formula	space group	case	method	remark	calculated band gap [eV]	experimental value
SnTe	Pnma	under biaxial strain of -3% in the (100) plane	HSE06	-	0.00	unstrained SnTe (NaCl type, Fm-3m): band gap 0.18 eV (300 K)
CdInPTe	R3m	-	HSE06	-	0.56	-
ScCuSi	P6₃/mmc	under biaxial strain of -0.8% in the (0001) plane	GGA-PBEsol	-	0.00	-
SrZnWO₅	C2/c	-	EV93	-	2.87	-
MnRuRhGe	F4̄3m	-	PBEsol+SOC	-	0.00	-
HfZrSi2As2	P4mm	on the lattice of HfZrGe2As2	HSE12s	-	0.00	-
Ca₃As₂	P3̄m1	-	GGA-PBEsol	-	0.75	-
Ni₆Au₃Zn₂Cu	C2/m	-	HISS	doubtful: the cell isn't fully relaxed	0.00	-